Computed values

tetragonal titanium(IV) oxide (TiO2) (space group I4_1/amd), anatase, shear system (011)[100], all other stress components zero by DFT (r2SCAN) → stored elastic energy under 1.4% shear deformation 0.4 meV per atom, stored elastic energy under 3.5% shear deformation 2.7 meV per atom, stored elastic energy under 7% shear deformation 11.0 meV per atom, stored elastic energy under 10.5% shear deformation 24.7 meV per atom, stored elastic energy under 12.2% shear deformation 33.6 meV per atom, stored elastic energy under 14% shear deformation 43.9 meV per atom